Calculated properties

crystal  space group  method  result
Sn2CuPdY  No. 119  DFT (r2SCAN)  mean Bader basin volume (Y) 17.9 Å³; mean Bader basin volume (Pd) 21.9 Å³; mean Bader basin volume (Cu) 16.1 Å³; mean Bader basin volume (Sn) 25.0 Å³
PdNi3Te8  No. 12  r2SCAN+rVV10  mean Bader basin volume (Ni) 12.3 Å³; mean Bader basin volume (Pd) 17.4 Å³; mean Bader basin volume (Te) 29.8 Å³
SnTiTe3  No. 62  r2SCAN+rVV10  mean Bader basin volume (Ti) 11.2 Å³; mean Bader basin volume (Sn) 27.8 Å³; mean Bader basin volume (Te) 37.5 Å³
CeTl2Se2Cl2  No. 139  r2SCAN+rVV10  mean Bader basin volume (Tl) 34.7 Å³; mean Bader basin volume (Ce) 18.4 Å³; mean Bader basin volume (Se) 33.7 Å³; mean Bader basin volume (Cl) 36.7 Å³
Ba4Te3Br2  No. 12  r2SCAN+rVV10  mean Bader basin volume (Ba) 29.9 Å³; mean Bader basin volume (Te) 59.1 Å³; mean Bader basin volume (Br) 44.3 Å³
C14H10O6U  C2/m  r2SCAN+rVV10  mean Bader basin volume (U) 15.4 Å³; mean Bader basin volume (H) 6.0 Å³; mean Bader basin volume (C) 9.8 Å³; mean Bader basin volume (O) 17.2 Å³
Ni2LiSi  No. 225  DFT (r2SCAN)  mean Bader basin volume (Li) 2.6 Å³; mean Bader basin volume (Ni) 13.0 Å³; mean Bader basin volume (Si) 12.8 Å³
TcNaRbF6  No. 163  DFT (r2SCAN)  mean Bader basin volume (Rb) 27.4 Å³; mean Bader basin volume (Na) 8.4 Å³; mean Bader basin volume (Tc) 10.5 Å³; mean Bader basin volume (F) 17.2 Å³
Mn5LaSi3  No. 63  DFT (r2SCAN)  mean Bader basin volume (La) 22.3 Å³; mean Bader basin volume (Mn) 13.5 Å³; mean Bader basin volume (Si) 20.1 Å³
Nb2VRu  P4/mmm  DFT (r2SCAN)  mean Bader basin volume (Nb) 15.2 Å³; mean Bader basin volume (V) 12.4 Å³; mean Bader basin volume (Ru) 19.6 Å³
Ce3Au3Sb4  I-43d  r2SCAN+rVV10  mean Bader basin volume (Ce) 21.3 Å³; mean Bader basin volume (Au) 24.5 Å³; mean Bader basin volume (Sb) 29.7 Å³
NiZr6Sb2  No. 189  DFT (r2SCAN)  mean Bader basin volume (Zr) 18.1 Å³; mean Bader basin volume (Ni) 22.1 Å³; mean Bader basin volume (Sb) 30.7 Å³
BaBe2B2O6  No. 15  DFT (r2SCAN)  mean Bader basin volume (Ba) 23.3 Å³; mean Bader basin volume (Be) 1.4 Å³; mean Bader basin volume (B) 1.5 Å³; mean Bader basin volume (O) 14.5 Å³
CuLaCaS3  No. 62  DFT (r2SCAN)  mean Bader basin volume (Ca) 13.6 Å³; mean Bader basin volume (La) 20.6 Å³; mean Bader basin volume (Cu) 13.0 Å³; mean Bader basin volume (S) 26.7 Å³
Zn4Pd3Ni  No. 139  DFT (r2SCAN)  mean Bader basin volume (Ni) 12.7 Å³; mean Bader basin volume (Pd) 16.5 Å³; mean Bader basin volume (Zn) 11.2 Å³
AlV8Nb3  No. 156  DFT (r2SCAN)  mean Bader basin volume (Nb) 17.2 Å³; mean Bader basin volume (V) 13.9 Å³; mean Bader basin volume (Al) 15.3 Å³